First-principles data

4H-SiC (P6$_3$mc), Au interstitial ($\mathrm{Au_{i}}$), 4H polytype, charge 0, spin 1/2, about C1 symmetry, nucleus: Si with 4 C at 1.81 to 1.90 Å, 2.69 Å from the atom with the most spin by DFT-HSE06 (remark: this charge is never the stable one; the isotropic part lacks core polarization) => ²⁹Si principal hyperfine coupling constant (smallest in magnitude) -19.9 MHz, intermediate-magnitude principal value of the ²⁹Si hyperfine tensor -20.2 MHz, ²⁹Si HF tensor principal value A$_{ii}$ (largest in magnitude) -22.3 MHz